DFT results

Within PBEsol on HSE06 geometries, a Rh_Ti center in rutile titanium(IV) oxide (charge +2, spin 3/2, about C2 symmetry, nucleus: O with 1 Rh at 1.82 Å and 2 Ti at 2.19 to 2.20 Å, 1.82 Å from the atom with the most spin, mean of 2 alike) (remark: the ground state is unsure) is found to have an a_iso(¹⁷O) of -5.58 MHz, an anisotropic part b of the ¹⁷O hyperfine interaction (A∥ = a_iso + 2b) of -13.1 MHz, a ¹⁷O quadrupole coupling constant of 1.69 MHz and a N↑ − N↓ in the atom's Voronoi cell of 0.501 electrons. The (O_i + Sn_Hf) complex in m-hafnium dioxide (charge -1, spin 1/2, about C1 symmetry, nucleus: O with 3 Hf at 2.04 to 2.10 Å, 4.45 Å from the atom with the most spin) was studied in r²SCAN on HSE06 geometries (remark: this charge is never the stable one; in a test radical the isotropic part was over 25% off the all-electron value), where its a_iso(¹⁷O) equals -6.37 MHz and its anisotropic part b of the ¹⁷O hyperfine interaction (A∥ = a_iso + 2b) equals -3.68 MHz. The (Si_Hf + F_O) complex in hafnon (hafnium(IV) silicate) (charge 0, spin 1/2, about C1 symmetry, nucleus: O with 1 Si at 1.61 Å and 1 Hf at 2.04 Å, 2.49 Å from the atom with the most spin) was studied in PBEsol on HSE06 geometries, where its a_iso(¹⁷O) equals -25.3 MHz, its anisotropic part b of the ¹⁷O hyperfine interaction (A∥ = a_iso + 2b) equals -5.97 MHz, its ¹⁷O quadrupole coupling constant equals -2.91 MHz and its N↑ − N↓ in the atom's Voronoi cell equals 0.046 electrons. Within DD-PBE0 on HSE06 geometries, a Hf_Mg center in MgO (magnesium monoxide) (charge +1, spin 1/2, about D4h symmetry, nucleus: O with 6 Mg at 2.08 to 2.11 Å, 4.71 Å from the atom with the most spin, mean of 8 alike) is found to have an a_iso(¹⁷O) of -1.21 MHz, an anisotropic part b of the ¹⁷O hyperfine interaction (A∥ = a_iso + 2b) of -0.21 MHz, a ¹⁷O quadrupole coupling constant of 0.14 MHz and a N↑ − N↓ in the atom's Voronoi cell of 0.001 electrons. Within PBEsol on HSE06 geometries, the (Sr_Hf + Si_Hf) complex in ordered Hf0.5Zr0.5O2 (#7) (polar orthorhombic phase, Hf and Zr in alternate (001) planes, charge -1, spin 1/2, about C1 symmetry, nucleus: O with 1 O at 2.07 Å, 1 Hf at 2.14 Å and 2 Zr at 2.15 to 2.27 Å, with the most spin) (remark: this charge is never the stable one) is found to have an a_iso(¹⁷O) of -54.3 MHz, an anisotropic part b of the ¹⁷O hyperfine interaction (A∥ = a_iso + 2b) of -78.7 MHz, a ¹⁷O quadrupole coupling constant of -7.68 MHz and a N↑ − N↓ in the atom's Voronoi cell of 0.504 electrons. Within PBEsol on HSE06 geometries, Ca on Al's site in α-Al2O3 (R-3c) (charge +1, spin 1, about C1 symmetry, nucleus: O with 3 Al at 1.87 to 1.96 Å, 1 O at 2.13 Å and 1 Ca at 2.16 Å, 2.13 Å from the atom with the most spin) is found to have an a_iso(¹⁷O) of -21.1 MHz, an anisotropic part b of the ¹⁷O hyperfine interaction (A∥ = a_iso + 2b) of -30.9 MHz, a ¹⁷O quadrupole coupling constant of -5.22 MHz and a N↑ − N↓ in the atom's Voronoi cell of 0.383 electrons. Within r²SCAN on HSE06 geometries, Fe on Y's site in cubic Y2O3 (Ia-3) (charge +1, spin 2, on the Y site with 6 O at a mean 2.28 Å, about Ci symmetry, nucleus: O with 1 Fe at 1.94 Å and 3 Y at 2.37 to 2.43 Å, 1.94 Å from the atom with the most spin, mean of 2 alike) (remark: in a test radical the isotropic part was over 25% off the all-electron value) is found to have an a_iso(¹⁷O) of -5.21 MHz and an anisotropic part b of the ¹⁷O hyperfine interaction (A∥ = a_iso + 2b) of 3.06 MHz. Within DD-PBE0 on HSE06 geometries, the (Sc_Zr + Al_Zr) complex in baddeleyite (zirconium oxide) (charge -1, spin 1/2, about C1 symmetry, nucleus: O with 1 Al at 2.05 Å, 1 Zr at 2.31 Å and 1 Sc at 2.37 Å, with the most spin) (remark: this charge is never the stable one) is found to have an a_iso(¹⁷O) of -45.4 MHz, an anisotropic part b of the ¹⁷O hyperfine interaction (A∥ = a_iso + 2b) of -129 MHz, a ¹⁷O quadrupole coupling constant of -14.8 MHz and a N↑ − N↓ in the atom's Voronoi cell of 0.888 electrons.